In experiments on GaSe (phase not stated), the electron affinity is 3.35 eV. At the PBE+D3(BJ) level, a two-dimensional structure of β-gallium(II) selenide (3-layer) shows an electron affinity of 4.04 eV.
According to PBE+D3(BJ), Al$_\text{Zn}$ in Mg$_{4}$CdZnO$_{6}$ (P$\bar{3}$m1) (sublattice concentration 1/4) (remark: doubtful: it includes the strain energy of another functional's geometry) has an energy of substitution of -2.07 eV.
According to SevenNet-l3i5 (machine-learned potential), the (11$\bar{2}$0) surface of CuCrSe$_{2}$ (copper chromium diselenide) (R3m) (7.4 Å thick layer) has an E$_{surf}$ of 0.45 J m⁻².
According to SevenNet-l3i5 (machine-learned potential), Ga2AlInO6 (R3) has a Hill shear modulus of 84.52 GPa, a Young's modulus (Voigt–Reuss–Hill average) of 220.3 GPa, a Γ-point frequency of the computational cell's topmost phonon branch of 656.3 cm^-1, a ΔE$_{mix}$ vs. R32 GaAlO$_{3}$ and R32 GaInO$_{3}$ of 7.967 meV atom⁻¹, a Voigt-Reuss-Hill Poisson ratio ν$_{VRH}$ of 0.303 and a longitudinal wave velocity of the polycrystalline aggregate of 7.054 km/s.
In experiments on Ag (Fm-3m), the mean surface energy is 1.14 J/m² (crystal-vapor). According to r2SCAN+rVV10, the (111) surface of Ag (elemental silver) (Fm$\bar{3}$m) (7.2 Å thick layer) (remark: doubtful: it includes the strain energy of another functional's geometry) has an E$_{surf}$ of 1.18 J m⁻².
At the PET-MAD-S 1.6 (machine-learned potential) level, Nb6C2N (P312) shows a bulk modulus B of 213 GPa.
At the PBE+D3(BJ) level, As substituting for Se (site 7 of 7) in Nb2W2SSe7 (Pm) (1 in 14) shows a density of states within about 0.4 eV of the Fermi energy of 0.432 states/eV per atom.
According to PBEsol, NaCl-type sodium bromide(110) surface (10.5 Å thick layer) has an IP of 5.91 eV.
According to MACE-MPA-0+D3(BJ) (machine-learned potential), neutral V$_\text{Al}$ (site 2 of 3) in ordered Ga$_{0.5}$Al$_{1.5}$O$_{3}$ (R3) (40-atom simulation cell, with respect to the elemental phases) has a formation enthalpy of 12.40 eV.
At the r2SCAN level, a neutral Cu interstitial in MoSi3C4 (P3m1) (32-atom cell) (remark: doubtful: the average over energy may be far from the value at the Fermi level itself, and can even change the other way) shows a density of states within about 0.4 eV of the Fermi energy of 0.319 states/eV per atom.
According to PBE+D3, Si6ON7 (P1) (close pair) (remark: doubtful: it includes the strain energy of another functional's geometry) has a pair interaction energy E$_{int}$ (negative values indicate attraction) of -1.607 eV.
According to MACE-MPA-0 (machine-learned potential), SrPbTi$_{2}$O$_{6}$ (Fm$\bar{3}$m) has a bulk modulus B of 174 GPa.